Computed values

Task: estimate the DFT-LDA result for O4SiSn [Cc] (remark: doubtful: it includes the strain energy of another functional's geometry).
Answer: formation energy -2.3 eV per atom